According to r2SCAN-D4//ωB97X-D3(BJ), dissociative electron attachment to gas-phase TaI2 yielding TaI⁻ + I (remark: not checked against measurements; includes a large, rough spin-orbit shift; a ground state's spin is unsure) has a thermodynamic threshold (T = 0 K) of 2.45 eV.
At the B2GP-PLYP-D3(BJ)//ωB97X-D3(BJ) level, electron-impact ion-pair formation from gas-phase MoHCl4 giving MoHCl3⁺ and Cl⁻ (remark: not checked against measurements) shows a thermodynamic threshold (T = 0 K) of 7.64 eV.
According to r2SCAN-D4//ωB97X-D3(BJ), the gas-phase ion-pair formation e⁻ + MeOCH2CH2OMe → CH3OCH2CH2OCH2⁺ (rearranged) + H⁻ + e⁻ (parent molecule: 1,2-dimethoxyethane) (remark: not checked against measurements) has a thermodynamic threshold (T = 0 K) of 9.49 eV.
According to r2SCAN-D4//ωB97X-D3(BJ), dissociative ionization of gaseous HfOBr into HfO + Br⁺ + 2 e⁻ by electron impact (remark: not checked against measurements) has a thermodynamic threshold (T = 0 K) of 15.94 eV.
At the CCSD(T)//ωB97X-D3(BJ) level, the gas-phase dissociative ionization e⁻ + ZnEt(OSiH3) → Zn(OSiH3) + C2H5⁺ + 2 e⁻ (remark: not checked against measurements) shows a thermodynamic threshold (T = 0 K) of 11.23 eV.
At the ωB97M-V//ωB97X-D3(BJ) level, the gas-phase dissociative electron attachment e⁻ + HfCl(NMe2)2 → Hf(NMe2)2⁻ + Cl (remark: not checked against measurements) shows a thermodynamic threshold (T = 0 K) of 5.23 eV.
According to ωB97M-V//ωB97X-D3(BJ), the gas-phase dissociative ionization e⁻ + ZrCl2(OiPr) → ZrCl2 + OiPr⁺ (rearranged) + 2 e⁻ (remark: not checked against measurements) has a thermodynamic threshold (T = 0 K) of 10.90 eV.
At the CCSD(T)//ωB97X-D3(BJ) level, the gas-phase electron-impact dissociative ionization e + CF2ClCF2Cl → CF2ClCFCl⁺ + F + 2e (parent molecule: 1,2-dichlorotetrafluoroethane) shows a thermodynamic threshold (T = 0 K) of 13.66 eV.
At the ωB97M-V//ωB97X-D3(BJ) level, dissociative ionization of gaseous IrOBr4 into IrBr4 + O⁺ + 2 e⁻ by electron impact (remark: not checked against measurements; a ground state's spin is unsure) shows a thermodynamic threshold (T = 0 K) of 16.67 eV.
At the B2GP-PLYP-D3(BJ)//ωB97X-D3(BJ) level, the gas-phase ion-pair formation e⁻ + WCl5(OEt) → WCl4(OEt)⁺ + Cl⁻ + e⁻ (remark: not checked against measurements) shows a thermodynamic threshold (T = 0 K) of 6.69 eV.
According to B2GP-PLYP-D3(BJ)//ωB97X-D3(BJ), the gas-phase dissociative electron attachment e⁻ + Si(SiMe3)Cl2 → SiCl2 + SiMe3⁻ (remark: not checked against measurements) has a thermodynamic threshold (T = 0 K) of 1.08 eV.
According to ωB97M-V//ωB97X-D3(BJ), the gas-phase dissociative ionization e⁻ + ZrCl4(py) → ZrCl4 + pyridine⁺ + 2 e⁻ (py: pyridine) (remark: not checked against measurements) has a thermodynamic threshold (T = 0 K) of 10.11 eV.
According to CCSD(T)//ωB97X-D3(BJ), electron-impact ion-pair formation from gas-phase SnHCl giving SnCl⁺ and H⁻ (remark: not checked against measurements) has a thermodynamic threshold (T = 0 K) of 8.96 eV.
According to r2SCAN-D4//ωB97X-D3(BJ), the gas-phase electron-impact dissociative ionization e + CrO2(NH2)2 → CrO(NH2)2⁺ + O + 2e (remark: not checked against measurements; the double hybrid and the other functionals disagree; a structure keeps a stray imaginary mode) has a thermodynamic threshold (T = 0 K) of 13.12 eV.
At the r2SCAN-D4//ωB97X-D3(BJ) level, the gas-phase ion-pair formation e⁻ + Hf(OtBu)3 → Hf(OtBu)2⁺ + OtBu⁻ + e⁻ (remark: not checked against measurements) shows a thermodynamic threshold (T = 0 K) of 9.06 eV.
According to B2GP-PLYP-D3(BJ)//ωB97X-D3(BJ), the gas-phase dissociative ionization e⁻ + GeMe2Br → GeMe2⁺ + Br + 2 e⁻ (remark: not checked against measurements) has a thermodynamic threshold (T = 0 K) of 10.40 eV.